rhombohedral CeNi(BO₃)₂ (space group R3̄); HSE06 (remark: without scattering by spins); a-axis lattice thermal conductivity at 300 K (BTE, HSE06) 5.19 W/m-K; HSE06 phonon thermal conductivity in the b direction at 300 K from Boltzmann transport theory 5.19 W/m-K; HSE06 κ_ph(300 K) along the crystallographic c axis from the Peierls–Boltzmann equation 5.07 W/m-K; average isotopically pure lattice thermal conductivity at 300 K (BTE, HSE06) 5.22 W/m-K; maximum directional lattice thermal conductivity κ_lat at T = 300 K (BTE with HSE06 force constants) 5.19 W/m-K
LaWN3 (space group R3c); HSE06; a-axis lattice thermal conductivity at 300 K (BTE, HSE06) 7.72 W/m-K; HSE06 phonon thermal conductivity in the b direction at 300 K from Boltzmann transport theory 7.72 W/m-K; HSE06 κ_ph(300 K) along the crystallographic c axis from the Peierls–Boltzmann equation 6.61 W/m-K; mean free path above which phonons carry half of the heat at 300 K (Boltzmann transport, HSE06) 15.8 nm; average isotopically pure lattice thermal conductivity at 300 K (BTE, HSE06) 7.36 W/m-K; 4ph share of the total scattering rate of heat-carrying phonons at 300 K (HSE06 phonon BTE) 6.0 %
rhombohedral ordered Mg₀.₈Cd₀.₂Se (space group R3m); HSE06; a-axis lattice thermal conductivity at 300 K (BTE, HSE06) 11.95 W/m-K; HSE06 phonon thermal conductivity in the b direction at 300 K from Boltzmann transport theory 11.95 W/m-K; HSE06 κ_ph(300 K) along the crystallographic c axis from the Peierls–Boltzmann equation 5.39 W/m-K; mean free path above which phonons carry half of the heat at 300 K (Boltzmann transport, HSE06) 64.4 nm; average isotopically pure lattice thermal conductivity at 300 K (BTE, HSE06) 10.34 W/m-K; 4ph share of the total scattering rate of heat-carrying phonons at 300 K (HSE06 phonon BTE) 15.4 %
monoclinic VOF₂ (space group Cc); HSE06 (remark: without scattering by spins); a-axis lattice thermal conductivity at 300 K (BTE, HSE06) 6.52 W/m-K; HSE06 phonon thermal conductivity in the b direction at 300 K from Boltzmann transport theory 5.05 W/m-K; HSE06 κ_ph(300 K) along the crystallographic c axis from the Peierls–Boltzmann equation 6.83 W/m-K; average isotopically pure lattice thermal conductivity at 300 K (BTE, HSE06) 6.38 W/m-K; maximum directional lattice thermal conductivity κ_lat at T = 300 K (BTE with HSE06 force constants) 7.70 W/m-K
orthorhombic CuMgO₂ (space group Cmme); HSE06 (remark: without scattering by spins); a-axis lattice thermal conductivity at 300 K (BTE, HSE06) 17.02 W/m-K; HSE06 phonon thermal conductivity in the b direction at 300 K from Boltzmann transport theory 18.51 W/m-K; HSE06 κ_ph(300 K) along the crystallographic c axis from the Peierls–Boltzmann equation 16.88 W/m-K; average isotopically pure lattice thermal conductivity at 300 K (BTE, HSE06) 17.95 W/m-K; maximum directional lattice thermal conductivity κ_lat at T = 300 K (BTE with HSE06 force constants) 18.51 W/m-K
delafossite LaCuO₂ (space group R3̄m); HSE06; a-axis lattice thermal conductivity at 300 K (BTE, HSE06) 14.33 W/m-K; HSE06 phonon thermal conductivity in the b direction at 300 K from Boltzmann transport theory 14.33 W/m-K; HSE06 κ_ph(300 K) along the crystallographic c axis from the Peierls–Boltzmann equation 24.28 W/m-K; mean free path above which phonons carry half of the heat at 300 K (Boltzmann transport, HSE06) 170.2 nm; average isotopically pure lattice thermal conductivity at 300 K (BTE, HSE06) 17.72 W/m-K; 4ph share of the total scattering rate of heat-carrying phonons at 300 K (HSE06 phonon BTE) 11.6 %
wurtzite MgTe (space group P63mc); HSE06; a-axis lattice thermal conductivity at 300 K (BTE, HSE06) 14.22 W/m-K; HSE06 phonon thermal conductivity in the b direction at 300 K from Boltzmann transport theory 14.22 W/m-K; HSE06 κ_ph(300 K) along the crystallographic c axis from the Peierls–Boltzmann equation 17.16 W/m-K; mean free path above which phonons carry half of the heat at 300 K (Boltzmann transport, HSE06) 116.5 nm; average isotopically pure lattice thermal conductivity at 300 K (BTE, HSE06) 15.93 W/m-K; 4ph share of the total scattering rate of heat-carrying phonons at 300 K (HSE06 phonon BTE) 20.6 %
Th2S3-type Ti₂O₃; HSE06; a-axis lattice thermal conductivity at 300 K (BTE, HSE06) 15.60 W/m-K; HSE06 phonon thermal conductivity in the b direction at 300 K from Boltzmann transport theory 28.05 W/m-K; HSE06 κ_ph(300 K) along the crystallographic c axis from the Peierls–Boltzmann equation 13.74 W/m-K; mean free path above which phonons carry half of the heat at 300 K (Boltzmann transport, HSE06) 31.5 nm; average isotopically pure lattice thermal conductivity at 300 K (BTE, HSE06) 19.81 W/m-K; 4ph share of the total scattering rate of heat-carrying phonons at 300 K (HSE06 phonon BTE) 1.8 %; vs lab value: Ti2O3 (corundum type, R-3c): thermal conductivity = 4.4 W/(m K) (298 K, lattice part)
tetragonal Cd₃BeSe₄ (space group I4̄2m); HSE06; a-axis lattice thermal conductivity at 300 K (BTE, HSE06) 5.83 W/m-K; HSE06 phonon thermal conductivity in the b direction at 300 K from Boltzmann transport theory 5.83 W/m-K; HSE06 κ_ph(300 K) along the crystallographic c axis from the Peierls–Boltzmann equation 5.32 W/m-K; mean free path above which phonons carry half of the heat at 300 K (Boltzmann transport, HSE06) 116.5 nm; average isotopically pure lattice thermal conductivity at 300 K (BTE, HSE06) 5.81 W/m-K; 4ph share of the total scattering rate of heat-carrying phonons at 300 K (HSE06 phonon BTE) 17.0 %
cubic Zr₃Al₃N (space group Fd3̄m); HSE06 (remark: without scattering by electrons; metallic, and in good metals electrons carry most of the heat; the lattice part leaves out scattering by electrons, so may be too high); a-axis lattice thermal conductivity at 300 K (BTE, HSE06) 8.82 W/m-K; HSE06 phonon thermal conductivity in the b direction at 300 K from Boltzmann transport theory 8.82 W/m-K; HSE06 κ_ph(300 K) along the crystallographic c axis from the Peierls–Boltzmann equation 8.82 W/m-K; average isotopically pure lattice thermal conductivity at 300 K (BTE, HSE06) 9.19 W/m-K; maximum directional lattice thermal conductivity κ_lat at T = 300 K (BTE with HSE06 force constants) 8.82 W/m-K
orthorhombic Y₂ZrO₅ (space group Pnma); HSE06; a-axis lattice thermal conductivity at 300 K (BTE, HSE06) 5.46 W/m-K; HSE06 phonon thermal conductivity in the b direction at 300 K from Boltzmann transport theory 7.30 W/m-K; HSE06 κ_ph(300 K) along the crystallographic c axis from the Peierls–Boltzmann equation 6.28 W/m-K; mean free path above which phonons carry half of the heat at 300 K (Boltzmann transport, HSE06) 33.3 nm; average isotopically pure lattice thermal conductivity at 300 K (BTE, HSE06) 6.38 W/m-K; relative weight of four-phonon processes in the scattering of heat-conducting phonons at 300 K with the HSE06 hybrid functional 4.2 %
baddeleyite-type LuOF; HSE06; a-axis lattice thermal conductivity at 300 K (BTE, HSE06) 5.30 W/m-K; HSE06 phonon thermal conductivity in the b direction at 300 K from Boltzmann transport theory 7.29 W/m-K; HSE06 κ_ph(300 K) along the crystallographic c axis from the Peierls–Boltzmann equation 8.59 W/m-K; mean free path above which phonons carry half of the heat at 300 K (Boltzmann transport, HSE06) 29.9 nm; average isotopically pure lattice thermal conductivity at 300 K (BTE, HSE06) 7.13 W/m-K; 4ph share of the total scattering rate of heat-carrying phonons at 300 K (HSE06 phonon BTE) 6.4 %
monoclinic NaCrF₄ (space group P2₁/c); HSE06 (remark: without scattering by spins); a-axis lattice thermal conductivity at 300 K (BTE, HSE06) 1.25 W/m-K; HSE06 phonon thermal conductivity in the b direction at 300 K from Boltzmann transport theory 1.72 W/m-K; HSE06 κ_ph(300 K) along the crystallographic c axis from the Peierls–Boltzmann equation 2.26 W/m-K; average isotopically pure lattice thermal conductivity at 300 K (BTE, HSE06) 1.74 W/m-K; maximum directional lattice thermal conductivity κ_lat at T = 300 K (BTE with HSE06 force constants) 2.26 W/m-K
monoclinic YCu₂O₄ (space group C2/c); HSE06 (remark: without scattering by spins); a-axis lattice thermal conductivity at 300 K (BTE, HSE06) 16.95 W/m-K; HSE06 phonon thermal conductivity in the b direction at 300 K from Boltzmann transport theory 17.64 W/m-K; HSE06 κ_ph(300 K) along the crystallographic c axis from the Peierls–Boltzmann equation 17.57 W/m-K; average isotopically pure lattice thermal conductivity at 300 K (BTE, HSE06) 16.97 W/m-K; maximum directional lattice thermal conductivity κ_lat at T = 300 K (BTE with HSE06 force constants) 17.72 W/m-K
LiBO2 (space group I-42d); HSE06; a-axis lattice thermal conductivity at 300 K (BTE, HSE06) 35.86 W/m-K; HSE06 phonon thermal conductivity in the b direction at 300 K from Boltzmann transport theory 35.86 W/m-K; HSE06 κ_ph(300 K) along the crystallographic c axis from the Peierls–Boltzmann equation 38.27 W/m-K; mean free path above which phonons carry half of the heat at 300 K (Boltzmann transport, HSE06) 73.5 nm; average isotopically pure lattice thermal conductivity at 300 K (BTE, HSE06) 37.98 W/m-K; 4ph share of the total scattering rate of heat-carrying phonons at 300 K (HSE06 phonon BTE) 4.1 %
orthorhombic Sr₂Ge; HSE06; a-axis lattice thermal conductivity at 300 K (BTE, HSE06) 1.14 W/m-K; HSE06 phonon thermal conductivity in the b direction at 300 K from Boltzmann transport theory 1.20 W/m-K; HSE06 κ_ph(300 K) along the crystallographic c axis from the Peierls–Boltzmann equation 1.24 W/m-K; mean free path above which phonons carry half of the heat at 300 K (Boltzmann transport, HSE06) 9.5 nm; average isotopically pure lattice thermal conductivity at 300 K (BTE, HSE06) 1.20 W/m-K; 4ph share of the total scattering rate of heat-carrying phonons at 300 K (HSE06 phonon BTE) 8.7 %